{"formula": "TaVSe5", "sg": "I4mm", "xc": "PET-OMAD-S (machine-learned potential)", "remark": "without LO-TO splitting", "top optical phonon [cm⁻¹]": 309}